DFT results

- SrSnO2 in C2/c, monoclinic: r2SCAN theoretical density 5.80 g/cm^3, energy relative to the most stable decomposition products 145 meV/atom, cohesive energy 4.85 eV per atom
- Sr2Gd2O5 in P4/mmm, tetragonal: r2SCAN theoretical density 6.02 g/cm^3, energy relative to the most stable decomposition products 258 meV/atom, cohesive energy 6.00 eV per atom
- Sn2Sb2O5 in P21/c: r2SCAN+rVV10 theoretical density 6.76 g/cm^3, energy relative to the most stable decomposition products 55 meV/atom, cohesive energy 4.49 eV per atom, D(E_F) 0.05 per eV per atom
- Lu3RhO6 in Ia-3, cubic, (111) facet: r2SCAN+rVV10 surface energy 1.4 J m⁻²